DFT results

monoclinic TlCr3S5 (space group C2/m, no. 12) / r2SCAN / bulk modulus 58 GPa
monoclinic CsNbSBr4 (space group C2, no. 5) / r2SCAN+rVV10 / bulk modulus 14 GPa
HfZr2N4 (space group Cmcm) / r2SCAN / bulk modulus 238 GPa
orthorhombic rubidium tetrathiotungstate (space group Pnma, no. 62) / r2SCAN+rVV10 / bulk modulus 19 GPa
hexagonal Mg3In (space group P63/mmc, no. 194) / LDA / bulk modulus 45 GPa
tetragonal Li2PtIn8 (space group P4/mmm, no. 123) / r2SCAN / bulk modulus 51 GPa
Sr6BiO8 (space group Fm-3m) / r2SCAN / bulk modulus 86 GPa
monoclinic La2PtZn (space group P21/m, no. 11) / r2SCAN / bulk modulus 60 GPa
orthorhombic YVO3 (space group Pnma, no. 62) / r2SCAN+rVV10 / bulk modulus 204 GPa
NaLiS (space group P4/nmm) / r2SCAN / bulk modulus 38 GPa
monoclinic Hg3In2Te6 (space group C2, no. 5) / r2SCAN+rVV10 / bulk modulus 31 GPa
Pd4TlAs3 (space group Imm2) / r2SCAN / bulk modulus 108 GPa
Tl3BS3 (space group P21/m) / r2SCAN+rVV10 / bulk modulus 24 GPa
monoclinic Ta3WMo (space group C2/m, no. 12) / r2SCAN / bulk modulus 236 GPa
orthorhombic Sr2BeO3 (space group Cmce, no. 64) / r2SCAN / bulk modulus 107 GPa
chalcopyrite copper gallium ditelluride (space group I-42d, no. 122) / r2SCAN+rVV10 / bulk modulus 58 GPa [observed: bulk modulus = 44 GPa (chalcopyrite)]
tetragonal DyCu4Al8 (space group I4/mmm, no. 139) / r2SCAN / bulk modulus 115 GPa
monoclinic Sb2TeSe2 (space group C2/m, no. 12) / r2SCAN / bulk modulus 18 GPa
GaV3O8 (space group Cm) / r2SCAN+U / bulk modulus 149 GPa
trigonal Sm2O2Se (space group P-3m1, no. 164) / r2SCAN / bulk modulus 114 GPa
orthorhombic MgFeGaO4 (space group Imma, no. 74) / r2SCAN+U / bulk modulus 179 GPa
Bi6WO12 (space group R-3) / r2SCAN / bulk modulus 67 GPa
tetragonal BeIn2Te4 (space group I-4, no. 82) / r2SCAN+rVV10 / bulk modulus 34 GPa
Ti3W (space group P21/m) / r2SCAN / bulk modulus 137 GPa
palmierite-type Ba3Nb2O8 (space group R-3m) / r2SCAN+rVV10 / bulk modulus 78 GPa
rhombohedral magnesium zirconium trioxide (space group R-3, no. 148) / r2SCAN / bulk modulus 156 GPa
ScFeSi2 (space group Cmce) / r2SCAN / bulk modulus 137 GPa
orthorhombic TiPdGe (space group Pnma, no. 62) / r2SCAN / bulk modulus 165 GPa
monoclinic manganese pyroantimonate (space group C2/m, no. 12) / r2SCAN+U / bulk modulus 93 GPa
orthorhombic SrRhGe2 (space group Cmcm, no. 63) / r2SCAN / bulk modulus 74 GPa
rhombohedral Li3LaS3 (space group R-3, no. 148) / r2SCAN / bulk modulus 43 GPa
V3O6(AsO4) (space group P-4m2) / r2SCAN+U / bulk modulus 54 GPa